{"compound": "InP", "system": "defect pair of O at the P position and S at the P position, charge +1, spin 1/2, about Cs symmetry, nucleus: In with 1 O at 2.31 Å and 3 P at 2.56 to 2.58 Å, 3.73 Å from the atom with the most spin", "method": "HSE06 hybrid DFT", "remark": "this charge is never the stable one", "net spin on the atom (in its Voronoi cell) [electrons]": 0.060, "net s spin on the atom (in its PAW sphere) [electrons]": 0.017, "net p spin on the atom (in its PAW sphere) [electrons]": 0.040, "net d spin on the atom (in its PAW sphere) [electrons]": -0.001}
{"compound": "MgO", "system": "defect pair of B at the Mg position and Na at the Mg position, charge +1, spin 1/2, about C1 symmetry, nucleus: Mg with 6 O at 2.02 to 2.15 Å, 2.02 Å from the atom with the most spin", "method": "DD-PBE0 on HSE06 geometries", "net spin on the atom (in its Voronoi cell) [electrons]": -0.004}
{"compound": "ZnO", "system": "defect pair of Cu at the Zn position and Li at the Zn position, charge -1, spin 1/2, about Cs symmetry, nucleus: O with 3 Zn at 1.95 to 1.96 Å and 1 Cu at 2.00 Å, 2.0 Å from the atom with the most spin", "method": "r²SCAN on HSE06 geometries", "net spin on the atom (in its Voronoi cell) [electrons]": 0.026}
{"compound": "GaP", "system": "Pd at the Ga position, charge 0, spin 3/2, about Td symmetry, nucleus: Pd with 4 P at 2.36 Å, part of the defect and with the most spin", "method": "PBEsol on HSE06 geometries", "remark": "the ground state is unsure", "net spin on the atom (in its Voronoi cell) [electrons]": 0.775}
{"compound": "Si", "system": "defect pair of a substitutional N dopant and a substitutional Se dopant, charge 0, spin 1/2, about C3v symmetry, nucleus: Si with 4 Si at 2.36 Å, 4.45 Å from the atom with the most spin, mean of 3 alike", "method": "PBEsol on HSE06 geometries", "remark": "the cell is far too small for this state; sensitive to the k-mesh", "net spin on the atom (in its Voronoi cell) [electrons]": 0.003}
{"compound": "alpha-quartz SiO₂", "system": "Os at the Si position, charge -1, spin 3/2, about C2 symmetry, nucleus: Os with 4 O at 1.93 to 1.94 Å, part of the defect and with the most spin", "method": "DD-PBE0 on HSE06 geometries", "net spin on the atom (in its Voronoi cell) [electrons]": 2.336}
{"compound": "4H-SiC", "system": "defect pair of Al at the Si position and B at the C position, 4H polytype, charge -1, spin 1/2, on the hexagonal site of Si and the quasi-cubic site of C, about Cs symmetry, nucleus: Si with 3 C at 1.89 to 1.90 Å and 1 B at 1.91 Å, 1.91 Å from the atom with the most spin", "method": "PBEsol on HSE06 geometries", "net spin on the atom (in its Voronoi cell) [electrons]": 0.015}
{"compound": "ZrSiO₄", "space_group": "I4₁/amd", "system": "La at the Zr position, charge +1, spin 1, about C1 symmetry, nucleus: La with 8 O at 2.30 to 2.60 Å, part of the defect, 4.86 Å from the atom with the most spin", "method": "DD-PBE0 on HSE06 geometries", "remark": "the defect's images may have set the spin's place", "net spin on the atom (in its Voronoi cell) [electrons]": 0.010}
{"compound": "monoclinic ZrO₂", "space_group": "P2₁/c", "system": "defect pair of La at the Zr position and Y at the Zr position, charge -1, spin 1/2, about C1 symmetry, nucleus: La with 7 O at 2.26 to 2.45 Å, part of the defect, 2.31 Å from the atom with the most spin", "method": "PBEsol on HSE06 geometries", "remark": "this charge is never the stable one", "net spin on the atom (in its Voronoi cell) [electrons]": 0.035}
{"compound": "ordered Hf₀.₅Zr₀.₅O₂", "space_group": "Pc", "system": "defect pair of La at the Zr position and Y at the Hf position, polar orthorhombic phase, Hf and Zr in alternate (001) planes, charge -1, spin 1/2, about C1 symmetry, nucleus: Hf with 7 O at 2.01 to 2.34 Å, 2.06 Å from the atom with the most spin", "method": "PBEsol on HSE06 geometries", "remark": "this charge is never the stable one", "net spin on the atom (in its Voronoi cell) [electrons]": -0.007}
{"compound": "m-HfO₂", "system": "defect pair of Ba at the Hf position and Nb at the Hf position, charge 0, spin 1/2, about C1 symmetry, nucleus: Nb with 7 O at 1.82 to 2.28 Å, part of the defect, 4.68 Å from the atom with the most spin", "method": "HSE06 hybrid DFT", "remark": "this charge is never the stable one", "net spin on the atom (in its Voronoi cell) [electrons]": 0.000}
{"compound": "sinoite (Si₂N₂O)", "system": "defect pair of B at the Si position and P at the Si position, charge -1, spin 1/2, about C1 symmetry, nucleus: Si with 1 O at 1.63 Å and 3 N at 1.71 to 1.74 Å, 3.16 Å from the atom with the most spin", "method": "HSE06 hybrid DFT", "remark": "this charge is never the stable one", "net spin on the atom (in its Voronoi cell) [electrons]": 0.021, "net s spin on the atom (in its PAW sphere) [electrons]": 0.006, "net p spin on the atom (in its PAW sphere) [electrons]": 0.009, "net d spin on the atom (in its PAW sphere) [electrons]": 0.002}